r²SCAN run on amorphous InGaZnO₄ quenched at 270 K/ps, O atom (bonded to 3 In and 1 Zn; 3.40 Å from the defect) at interstitial H (charge -1; as H on metal; nearest metals In at 1.8 Å, Zn at 2.0 Å, Zn at 2.5 Å, Ga at 3.2 Å and Zn at 3.2 Å) (remark: not checked against measurements; a learned potential made the glass; usually not the lowest form at this charge; includes a lasting rearrangement of the glass; without the cell's charged background, about 0.2 eV higher per unit of positive charge; with the core hole its sign may differ) finished: initial-state O 1s binding-energy shift (relative to its element's mean in the defect-free film) = -0.88 eV, initial-state O 1s binding-energy shift (relative to the same atom without the defect) = -0.85 eV